Calculated properties

crystal	symmetry	case	theory	remark	result	observed
strontium aluminum tin hydride SrAlSnH	P3m1	P incorporated on the Sn sublattice, 1/9 substitution	r²SCAN	doubtful	energy of substitution -0.36 eV	-
Li-Pd-Zn-Sn compound Li2Pd4ZnSn	R-3m	neutral Sn-on-Zn antisite, 32-atom supercell, referenced to the pure elements	SevenNet-0 (machine-learned potential)	-	formation enthalpy -0.35 eV	-
tantalum tungsten carbide TaWC	P3m1	(11-20) slab, 6.1-Å-thick slab	GGA-PBE	-	workfunction 3.98 eV	-
ilmenite-type SnZnO3	-	Cu incorporated on the Zn sublattice, 1/8 substitution	GGA-PBEsol	-	energy of substitution 2.46 eV	-
(110) β-SiC surface	-	H-capped slab of thickness 9.3 Å	GGA-PBEsol	-	CBM depth below vacuum 3.19 eV	-
gallium aluminum phosphide GaAl4P5	I-4	-	SevenNet-0 (machine-learned potential)	-	frequency of the lowest Γ-point optical mode (negative values denote imaginary frequencies) 121.2 cm^-1	-
tin carbide SnC	P3m1	Ga incorporated on the Sn sublattice (site 1 of 5), 1/15 substitution	GGA-PBEsol	-	a 3.538 Å; c lattice constant 14.47 Å; average bond length at the dopant site (4 nearest neighbors) 2.068 Å; relative change in volume per atom -1.505 %	-
rubidium thallium oxide RbTlO	P4/nmm	N incorporated on the O sublattice, 1/8 substitution	PBE0@PBE	-	calculated largest energy gap near the Fermi level 1.976 eV; calculated highest occupied to lowest unoccupied eigenvalue gap 1.976 eV; largest single-site spin moment (m_max) 0.261 μ_B	-
shandite-type Pb2Rh3Se2	-	neutral Rh-on-Pb antisite (6-fold site), 28-atom supercell, referenced to the pure elements	GGA-PBEsol	-	formation enthalpy 2.33 eV	-
MgV2O6	C2/m	(110) surface, 6.5 Å film	LAK	-	IP 7.89 eV	-
tetragonal ZrO2	-	N incorporated on the O sublattice, dopant: N, 25%	TASK	-	total magnetic moment per cell 1 μ_B; largest single-site spin moment (m_max) 0.337 μ_B	-
InGaAlAs3	Pmm2	-	PET-OMAD-S (machine-learned potential)	-	heat of formation -0.30 eV atom⁻¹	-
Pb2TeS	P4/mmm	-	r²SCAN	doubtful: the cell and its end members may not have kept one structure	excess enthalpy over a mechanical mixture of Fm-3m PbTe and Fm-3m PbS 89.53 meV per atom	-
Lu-Ni-Zn-In compound LuNiZnIn	F-43m	(110) slab, 9.1-Å-thick slab	WC	doubtful: it includes the strain energy of another functional's geometry	surface energy 1.24 J m-2	-
titanium tungsten oxide TiWO5	Pmn21	-	GGA-PBEsol	-	calculated E_gap 0.91 eV	-
SnSi5C6	P3m1	Al incorporated on the Si sublattice (site 2 of 5), 1/20 substitution	GGA-PBEsol	-	calculated largest energy gap near the Fermi level 1.060 eV; calculated highest occupied to lowest unoccupied eigenvalue gap 0.000 eV	-
MoTeSe	C2/m	sheet, 1 layer	r2SCAN+D3(BJ)	-	IP 5.18 eV	-
Ni-Ti compound NiTi2	Fm-3m	(111) slab, 13.5-Å-thick slab	GGA-PBE	-	average distance from each atom to its closest neighbor 2.517 Å; slab thickness between the outermost nuclei 11.72 Å; shortest nearest-neighbor distance 2.506 Å	-
Hf5TiN6	P-3m1	C substituting for N (site 2 of 3), 4.17% C	GGA-PBE	-	density of electronic states g(E) within roughly 0.4 eV on either side of the Fermi level 0.317 states/eV per atom	-
cesium potassium chloride CsK3Cl4	Pm-3m	-	PET-MAD-S 1.6 (machine-learned potential)	-	modulus of rigidity (Hill average) 9.68 GPa; E_VRH 24.33 GPa; max. Γ phonon freq. (computed cell) 178.9 cm^-1; excess enthalpy over a mechanical mixture of Fm-3m KCl and Fm-3m CsCl 43.41 meV per atom; VRH Poisson's ratio 0.257; polycrystalline P-wave velocity 3.560 km/s	-
Pt4SeS7	P3m1	sheet, 3 layers thick	PBE+D3(BJ)	doubtful	CBM depth below vacuum 5.01 eV	-
(010) marcasite-type FeP2 surface	-	16.9-Å-thick slab	PW91	doubtful	IP 5.28 eV	-
zinc-blende AlAs	F-43m	(110) surface, 12.2 Å film	GGA-PBEsol	doubtful: it includes the strain energy of another functional's geometry	surface energy 0.81 J m-2	-
MgCdTe2	P3m1	-	GGA-PBE	-	calculated lowest direct bandgap 1.243 eV	-
lithium aluminum gallium oxide Li4AlGa3O8	C2	-	GGA-PBEsol	doubtful	hole eff. mass (directional harmonic avg.) 2.198 mₑ	-
(010) Mo2AsP surface	Pmc21	6.4-Å-thick slab	GGA-PBE	-	surface energy 2.16 J m-2	-
Al3BN4	-	sheet	HSE06@PBE	-	calculated E_gap 4.15 eV	-
Nb4Ta2CN2	C2	Pb incorporated on the Nb sublattice (site 1 of 2), dopant: Pb, 25%	optB86b-vdW	-	density of electronic states g(E) within roughly 0.4 eV on either side of the Fermi level 0.474 states/eV per atom	-
Ni-Ag compound Ni7Ag	Fm-3m	-	r²SCAN	-	a 7.145 Å	-
rutile TiO2	P42/mnm	(100) surface, 11.5 Å film	HSEsol	-	calculated E_gap 3.61 eV	bulk TiO2 (rutile, P42/mnm): band gap 3.0 eV (bulk)
Co-Ag-Cu compound CoAg2Cu	C2/m	-	EAM (force field)	-	frequency of the lowest Γ-point optical mode (negative values denote imaginary frequencies) 92.86 cm^-1	-
scandium gallium aluminum nitride Sc3GaAl4N8	R-3m	-	PET-OMat-S (machine-learned potential)	-	elastic modulus C44 127.9 GPa; max. Γ phonon freq. (computed cell) 681.9 cm^-1; excess enthalpy over a mechanical mixture of R-3m ScAlN2 and R-3m GaAlN2 9.477 meV per atom; VRH Poisson's ratio 0.234; polycrystalline P-wave velocity 9.611 km/s; vt (polycrystal) 5.666 km/s	-